Simulation summary

At the phonons alone in r2SCAN, at 300 K level, tetragonal LaPt₃B (P4mm) shows an electron mean free path λ at room temperature (r2SCAN) of 39.9 nm.
According to DD-r2SCANH with spin-orbit coupling, rhombohedral ScIrS₃ (R-3) has a DD-r²SCANH E_g(min. direct) − E_g(fundamental) of 0.17 eV.